DFT results

[r²SCAN] Si (elemental silicon) in No. 227, 30° Shockley partial dislocation with an Cr interstitial, Burgers vector 1/6⟨112⟩, line along ⟨110⟩, glide plane (111), core structure: glide set, with its core atoms paired along the line, one defect per 15.4 Å of line (remark: this method missed its lab check): binding energy to the dislocation (positive if they attract, charge +1) = 0.41 eV
[r²SCAN] SiC in P63mc, S on C's site at the Si core of the basal 90° Shockley partial, 4H polytype, Burgers vector 1/3⟨1-100⟩, line along ⟨11-20⟩, glide plane (0001), core structure: glide set, with the double-period reconstruction, one defect per 12.3 Å of line (remark: this method missed its lab check in Si): binding energy to the dislocation (positive if they attract, Fermi level 0.48 eV above the valence band) = 1.32 eV, binding energy to the dislocation (positive if they attract, Fermi level 2.4 eV above the valence band) = 1.52 eV
[r²SCAN] GaAs in F-43m, C on Ga's site at the As core of the 30° Shockley partial, Burgers vector 1/6⟨112⟩, line along ⟨110⟩, glide plane (111), core structure: glide set, with its core atoms paired along the line, one defect per 16.0 Å of line (remark: this method missed its lab check in Si): binding energy to the dislocation (positive if they attract, Fermi level 0.1 eV above the valence band) = 0.38 eV, binding energy to the dislocation (positive if they attract, Fermi level 0.65 eV above the valence band) = 0.82 eV